formula & case & functional & remark & activation barrier (from the adsorbed state) [eV] \\
\hline
bare Ru(0001) & reaction [C2F3O2]* + Hf(NMe2)4 → NMe2* + [C2F3O2]Hf(NMe2)3* (Hf(NMe2)4 = tetrakis(dimethylamido)hafnium) at a full inhibitor layer of CF3COOH (bound by CF3COOH → C2O2F3* + ½ H2; 6.3 per nm²), less one molecule per cell,, 1.57 nm² cell & rev-vdW-DF2//r²SCAN+rVV10 & not checked against measurements; from a constrained structure, not a true saddle; the adsorbed precursor is ionized, so this holds only at about one per cell & 2.06 \\